Simulation summary

Calculations on Ni on La's site in hexagonal La2O3 [P-3m1] (charge -2, spin 1/2, about C1 symmetry, nucleus: O with 1 Ni at 2.10 Å and 5 La at 2.58 to 2.84 Å, 2.1 Å from the atom with the most spin) with DFT-HSE06 yield a PAW-sphere p spin population of the atom of 0.034 electrons. With a mean-field microkinetic model on optB88-vdW//rev-vdW-DF2 (worse than guessing on published processes), we obtain for thermal ALD of Rh on Rh(111) from [RhCl(CO)2]2, then HCHO (doses: 10 Pa for 2 s then 100 Pa for 10 s, with 5 s purges) (remark: this model missed its lab check; the model has no sink for the precursor's carbon, so any that stays limits growth; self-limited growth) a net areal density of Rh atoms added per cycle at 100 °C of 0.16 atoms/nm². Calculations on an O atom (neighbours In at 2.05 Å (which has 4 O), In at 2.11 Å (6 O), In at 2.13 Å (4 O); 2.97 Å from the defect) at an O vacancy with one H 3.7 Å away (charge -1; as H on metal; the missing O was bonded to 2 In and 1 Ga; the metals nearest to the vacant site are In at 2.0 Å, In at 2.0 Å, In at 3.4 Å, In at 3.4 Å and In at 3.5 Å) in a-In-Ga-O (cation ratio In:Ga = 3:1) with HSE06 ΔSCF on r2SCAN geometries (remark: not checked against measurements; a learned potential made the glass; metals trap two of the electrons, and in HSE06 such forms are almost never as stable as charge +1; without the cell's charged background, about 0.2 eV higher per unit of positive charge) yield a XPS chemical shift ΔE_b of the O 1s level relative to its mean in the defect-free film of -0.72 eV. With rev-vdW-DF2//r2SCAN+rVV10, we obtain for SiMe3(OH) adsorbed on bare monoclinic HfO2(-111) (coverage 0.76 per nm², reacted: split into SiC3H9O (on Hf) and H (on O), 1 O-H bond opened) (remark: not checked against measurements; other products may be lower) a ΔE_ads, reactive, from the gas phase (exothermic < 0) of -1.92 eV. Calculations on the reactant complex of the gas-phase protolysis Sc(Me-amd)Cp2 + HCl → Sc(Me-amd)CpCl + CpH (singlet; Me-amd: N,N'-dimethylacetamidinate) with r2SCAN-D4//ωB97X-D3(BJ) (remark: not checked against measurements) yield a relative enthalpy ΔH at 298 K (isolated reactants taken as zero) of -40.8 kJ/mol. Calculations on nitrogen vacancy near the Si₃N₄/Si(001) interface (0.5 Å into the Si from interface 2, at a site bonded to 3 Si) with DFT-r2SCAN (remark: one site in one model; shallow levels aren't counted; the carrier is trapped on other atoms nearby; its rebonding leaves an atom further out short of a bond) yield a charge state of lowest formation energy with E_F at the silicon valence band edge of 0.00 e. Calculations on the gas-phase protolysis SiH(N(CH3)2)3 + HBr → SiHBr(N(CH3)2)2 + HN(CH3)2 with PW6B95-D3(BJ)//ωB97X-D3(BJ) (remark: the same calculation in ωB97M-V missed its lab check on activation energies) yield a H(TS) − ΣH(isolated starting reactants) at 298 K for step 2 of 2 on the singlet path of -23.2 kJ/mol. With DD-PBE0 on r2SCAN geometries, we obtain for an extra rhodium atom in phosphosilicate glass with a 1:8 P-to-Si ratio (charge -1, Fermi level at mid-gap, mean over cells' lowest sites) (remark: not checked against measurements; the glass is a bond-switching model) a solution energy relative to a free Rh atom of 0.71 eV.